## Pb4TeS3 in Pm-3m
DFT-HSE06 results
remark: doubtful: it includes the strain energy of another functional's geometry
energy of mixing from PbS and PbTe in the Fm-3m structure: 79.00 meV/atom